DFT results

| Crystal | Symmetry | Case | Theory | Theoretical band gap [eV] |
|---|---|---|---|---|
| monoclinic Sr$_2$Hf$_3$S$_8$ | C2/m | at 6 GPa | hybrid DFT (HSE06) | 2.4 |